Computed values

Si, vacancy ($\mathrm{V_{Si}}$), charge +1, spin 1/2, about D2d symmetry, nucleus: Si with 4 Si at 2.34 to 2.39 Å, 2.35 Å from the atom with the most spin, mean of 8 alike
functional: DD-PBE0 on HSE06 geometries
remark: the ground state is unsure; may not be the lowest state of this charge; not fully relaxed; not the lowest state that a search found; the isotropic part lacks core polarization
²⁹Si Fermi contact term: -6.50 MHz
anisotropic HF interaction constant b for ²⁹Si (defined by A∥ = a + 2b): -2.58 MHz